DFT results

MnFeB (C2/m) (face: (0 1 0)) was studied in r2SCAN, where its surface energy γ of the (010) face with its energetically favored termination equals 2.55 J/m2.

Within r2SCAN, Hf3BN2 (Cmcm, No. 63) (face: (0 1 0)) is found to have a surface energy γ of the (010) face with its energetically favored termination of 1.44 J/m2 and a WF of the (010) termination with the lowest surface energy of 1.83 eV.

Within r2SCAN+rVV10, the Ca-Pd-Ga compound Ca3Pd2Ga9 (Immm, No. 71) (face: (0 1 0)) is found to have a surface energy γ of the (010) face with its energetically favored termination of 1.07 J/m2 and a WF of the (010) termination with the lowest surface energy of 2.88 eV.

Within r2SCAN, CaRhO3 (calcium rhodium oxide) (Cmcm, No. 63) (face: (0 1 0)) is found to have a surface energy γ of the (010) face with its energetically favored termination of 1.43 J/m2 and a WF of the (010) termination with the lowest surface energy of 3.59 eV.

Within r2SCAN+rVV10, the Y-Pd-Ga compound YPdGa2 (Cmcm, No. 63) (face: (0 1 0)) is found to have a surface energy γ of the (010) face with its energetically favored termination of 1.43 J/m2.